Crystal  Case  Method  Remark  Result
non-crystalline InGaZnO₄  O atom (neighbours Ga at 1.82 Å (which has 4 O), Zn at 2.02 Å (5 O), In at 2.10 Å (6 O)), defect-free, quenched sample 5, 1 eV broadening, energy scale calibrated to ZnO's measured peak  r2SCAN with half a core hole  not checked against measurements; a learned potential made the glass  O K-edge XAS peak cross-section (1st of 3 peaks) 1.19 Mb; O K-edge absorption cross section at the 2nd of 3 peaks 1.00 Mb; σ_peak (O K-edge XAS, peak 3 of 3) 0.69 Mb
In-Ga-Zn oxide (amorphous, 1:3:2 metal atomic ratio)  O atom (neighbours Ga at 1.90 Å (which has 3 O), Ga at 1.91 Å (4 O), Zn at 2.17 Å (5 O), In at 2.19 Å (5 O); 2.96 Å from the defect) at an O vacancy (charge 0; the missing O was bonded to 1 In and 2 Ga; nearest metals Ga at 1.5 Å, Ga at 1.6 Å, In at 2.7 Å, Zn at 3.3 Å and In at 3.5 Å), 1 eV broadening, energy scale calibrated to ZnO's measured peak  r2SCAN with a full core hole  not checked against measurements; a learned potential made the glass  O K-edge XAS peak cross-section (1st of 3 peaks) 0.99 Mb; O K-edge absorption cross section at the 2nd of 3 peaks 1.18 Mb; σ_peak (O K-edge XAS, peak 3 of 3) 0.36 Mb
amorphous In-Zn oxide (In:Zn = 1:3)  O atom (neighbours Zn at 1.93 Å (which has 4 O), Zn at 1.94 Å (4 O), Zn at 1.97 Å (4 O), Zn at 1.97 Å (4 O); 2.82 Å from the defect) at an O vacancy (charge 0; the missing O was bonded to 1 In and 3 Zn; nearest metals Zn at 1.7 Å, In at 1.9 Å, Zn at 2.1 Å, Zn at 2.4 Å and Zn at 3.2 Å), 1 eV broadening, energy scale calibrated to ZnO's measured peak  LAK with a full core hole on r2SCAN geometries  not checked against measurements; a learned potential made the glass; it may ionize in a larger cell  O K-edge XAS peak cross-section (1st of 3 peaks) 1.10 Mb; O K-edge absorption cross section at the 2nd of 3 peaks 0.91 Mb; σ_peak (O K-edge XAS, peak 3 of 3) 0.48 Mb
amorphous In-Ga-Zn oxide (In:Ga:Zn = 1:3:6)  O atom (neighbours Zn at 1.90 Å (which has 4 O), Zn at 1.92 Å (4 O), Zn at 2.14 Å (4 O), In at 2.15 Å (5 O)), defect-free, quenched sample 4, 1 eV broadening, energy scale calibrated to ZnO's measured peak  r2SCAN with half a core hole  not checked against measurements; a learned potential made the glass  O K-edge XAS peak cross-section (1st of 3 peaks) 1.01 Mb; O K-edge absorption cross section at the 2nd of 3 peaks 1.30 Mb; σ_peak (O K-edge XAS, peak 3 of 3) 0.48 Mb
amorphous In2O3  O atom (neighbours In at 2.08 Å (which has 5 O), In at 2.20 Å (6 O), In at 2.29 Å (5 O), In at 2.33 Å (6 O)), defect-free, quenched sample 1, rearranged to a lower form, 1 eV broadening, energy scale calibrated to ZnO's measured peak  r2SCAN with half a core hole  not checked against measurements; a learned potential made the glass  O K-edge XAS peak cross-section (1st of 3 peaks) 1.38 Mb; O K-edge absorption cross section at the 2nd of 3 peaks 0.88 Mb; σ_peak (O K-edge XAS, peak 3 of 3) 0.37 Mb
amorphous In-Ga oxide (In:Ga = 3:1)  O atom (neighbours Ga at 1.82 Å (which has 4 O), In at 2.19 Å (6 O), In at 2.31 Å (6 O), In at 2.41 Å (6 O)), defect-free, quenched sample 3, 1 eV broadening, energy scale calibrated to ZnO's measured peak  r2SCAN with half a core hole  not checked against measurements; a learned potential made the glass  O K-edge XAS peak cross-section (1st of 2 peaks) 1.30 Mb; O K-edge absorption cross section at the 2nd of 2 peaks 0.93 Mb
In-Ga-Zn oxide (amorphous, 1:1:2 metal atomic ratio)  O atom (neighbours Ga at 1.82 Å (which has 4 O), Zn at 1.93 Å (4 O), In at 2.29 Å (6 O)), defect-free, quenched sample 4, 1 eV broadening, energy scale calibrated to ZnO's measured peak  r2SCAN with a full core hole  not checked against measurements; a learned potential made the glass  O K-edge XAS peak cross-section (1st of 2 peaks) 1.06 Mb; O K-edge absorption cross section at the 2nd of 2 peaks 0.40 Mb
In-Ga-Zn oxide (amorphous, 3:1:2 metal atomic ratio)  O atom (neighbours Zn at 1.90 Å (which has 4 O), In at 2.05 Å (5 O), In at 2.06 Å (6 O)), defect-free, quenched sample 1, 1 eV broadening, energy scale calibrated to ZnO's measured peak  LAK with a full core hole on r2SCAN geometries  not checked against measurements; a learned potential made the glass  O K-edge XAS peak cross-section (1st of 4 peaks) 0.98 Mb; O K-edge absorption cross section at the 2nd of 4 peaks 0.66 Mb; σ_peak (O K-edge XAS, peak 3 of 4) 0.65 Mb; maximum cross-section of the 4th of 4 peaks in the O K-edge absorption spectrum 0.40 Mb
amorphous In-Zn oxide (In:Zn = 1:1)  O atom (neighbours Zn at 1.94 Å (which has 4 O), In at 2.13 Å (6 O), In at 2.14 Å (6 O), Zn at 2.18 Å (5 O)), defect-free, quenched sample 2, 1 eV broadening, energy scale calibrated to ZnO's measured peak  LAK with a full core hole on r2SCAN geometries  not checked against measurements; a learned potential made the glass  O K-edge XAS peak cross-section (1st of 2 peaks) 0.75 Mb; O K-edge absorption cross section at the 2nd of 2 peaks 0.93 Mb
In-Ga-Zn oxide (amorphous, 1:2:1 metal atomic ratio)  O atom (neighbours Ga at 1.85 Å (which has 4 O), Zn at 1.95 Å (4 O), In at 2.09 Å (4 O); 3.35 Å from the defect) at an O vacancy (charge 0; the missing O was bonded to 1 In, 2 Ga and 1 Zn; nearest metals Ga at 1.6 Å, In at 1.6 Å, Zn at 1.9 Å, Ga at 3.2 Å and Ga at 3.2 Å), 1 eV broadening, energy scale calibrated to ZnO's measured peak  r2SCAN with half a core hole  not checked against measurements; a learned potential made the glass; includes a lasting rearrangement of the glass  σ_abs at the only O K-edge peak 1.31 Mb
In-Ga-Zn oxide (amorphous, 4:2:3 metal atomic ratio)  O atom (neighbours Zn at 1.94 Å (which has 4 O), In at 2.05 Å (5 O), In at 2.16 Å (5 O)), defect-free, quenched sample 1, 1 eV broadening, energy scale calibrated to ZnO's measured peak  r2SCAN with half a core hole  not checked against measurements; a learned potential made the glass  O K-edge XAS peak cross-section (1st of 5 peaks) 1.07 Mb; O K-edge absorption cross section at the 2nd of 5 peaks 1.00 Mb; σ_peak (O K-edge XAS, peak 3 of 5) 0.90 Mb; maximum cross-section of the 4th of 5 peaks in the O K-edge absorption spectrum 0.46 Mb; maximum cross-section of the 5th of 5 peaks in the O K-edge absorption spectrum 0.46 Mb
non-crystalline Ga₂O₃  O atom (neighbours Ga at 1.92 Å (which has 5 O), Ga at 1.96 Å (3 O), Ga at 2.03 Å (5 O), Ga at 2.10 Å (5 O); 3.53 Å from the defect) at an O vacancy (charge 0; the missing O was bonded to 3 Ga; nearest metals Ga at 1.2 Å, Ga at 1.9 Å, Ga at 2.5 Å, Ga at 3.3 Å and Ga at 3.4 Å), 1 eV broadening, energy scale calibrated to ZnO's measured peak  r2SCAN with half a core hole  not checked against measurements; a learned potential made the glass; includes a lasting rearrangement of the glass  O K-edge XAS peak cross-section (1st of 6 peaks) 1.01 Mb; O K-edge absorption cross section at the 2nd of 6 peaks 0.90 Mb; σ_peak (O K-edge XAS, peak 3 of 6) 0.82 Mb; maximum cross-section of the 4th of 6 peaks in the O K-edge absorption spectrum 1.22 Mb; maximum cross-section of the 5th of 6 peaks in the O K-edge absorption spectrum 0.52 Mb; maximum cross-section of the 6th of 6 peaks in the O K-edge absorption spectrum 0.50 Mb
In-Ga-Zn oxide (amorphous, 2:1:2 metal atomic ratio)  O atom (neighbours Zn at 1.95 Å (which has 5 O), Zn at 2.10 Å (5 O), Zn at 2.11 Å (5 O), In at 2.22 Å (6 O)), defect-free, quenched sample 3, 1 eV broadening, energy scale calibrated to ZnO's measured peak  r2SCAN with a full core hole  not checked against measurements; a learned potential made the glass  O K-edge XAS peak cross-section (1st of 4 peaks) 1.32 Mb; O K-edge absorption cross section at the 2nd of 4 peaks 0.66 Mb; σ_peak (O K-edge XAS, peak 3 of 4) 0.55 Mb; maximum cross-section of the 4th of 4 peaks in the O K-edge absorption spectrum 0.50 Mb
amorphous In-Ga-O with In:Ga = 1:1  O atom (neighbours Ga at 1.81 Å (which has 4 O), In at 2.06 Å (6 O), In at 2.30 Å (6 O); 2.9 Å from the defect) at an O vacancy (charge 0; the missing O was bonded to 1 In and 2 Ga; nearest metals Ga at 1.6 Å, In at 2.2 Å, Ga at 3.1 Å, Ga at 3.7 Å and In at 3.8 Å), 1 eV broadening, energy scale calibrated to ZnO's measured peak  r2SCAN with a full core hole  not checked against measurements; a learned potential made the glass  O K-edge XAS peak cross-section (1st of 3 peaks) 1.31 Mb; O K-edge absorption cross section at the 2nd of 3 peaks 0.87 Mb; σ_peak (O K-edge XAS, peak 3 of 3) 0.42 Mb
In-Ga-Zn oxide (amorphous, 4:1:1 metal atomic ratio)  O atom (neighbours Ga at 1.90 Å (which has 5 O), In at 2.12 Å (5 O), In at 2.17 Å (5 O), In at 2.35 Å (5 O); 3.16 Å from the defect) at an O vacancy (charge +2; the missing O was bonded to 2 In and 2 Zn; nearest metals In at 2.0 Å, Zn at 2.4 Å, In at 2.7 Å, Zn at 2.8 Å and In at 3.4 Å), 1 eV broadening, energy scale calibrated to ZnO's measured peak  r2SCAN with half a core hole  not checked against measurements; a learned potential made the glass; includes a lasting rearrangement of the glass  O K-edge XAS peak cross-section (1st of 3 peaks) 0.99 Mb; O K-edge absorption cross section at the 2nd of 3 peaks 0.79 Mb; σ_peak (O K-edge XAS, peak 3 of 3) 0.86 Mb
amorphous In-Ga-Zn oxide (In:Ga:Zn = 2:2:1)  O atom (of a hydroxyl; neighbours Zn at 2.00 Å (which has 4 O), In at 2.18 Å (6 O); H at 0.976 Å; 0.98 Å from the defect) at interstitial H (charge +1; as a hydroxyl; nearest metals Zn at 2.4 Å, Zn at 2.4 Å, In at 2.7 Å, In at 3.4 Å and Ga at 3.5 Å), 1 eV broadening, energy scale calibrated to ZnO's measured peak  LAK with a full core hole on r2SCAN geometries  not checked against measurements; a learned potential made the glass  O K-edge XAS peak cross-section (1st of 3 peaks) 1.25 Mb; O K-edge absorption cross section at the 2nd of 3 peaks 1.18 Mb; σ_peak (O K-edge XAS, peak 3 of 3) 0.42 Mb
In-Ga-Zn oxide (amorphous, 10:1:1 metal atomic ratio)  O atom (neighbours In at 2.04 Å (which has 5 O), In at 2.14 Å (6 O), In at 2.17 Å (6 O)), defect-free, quenched sample 3, rearranged to a lower form, 1 eV broadening, energy scale calibrated to ZnO's measured peak  LAK with a full core hole on r2SCAN geometries  not checked against measurements; a learned potential made the glass  O K-edge XAS peak cross-section (1st of 3 peaks) 1.06 Mb; O K-edge absorption cross section at the 2nd of 3 peaks 0.74 Mb; σ_peak (O K-edge XAS, peak 3 of 3) 0.69 Mb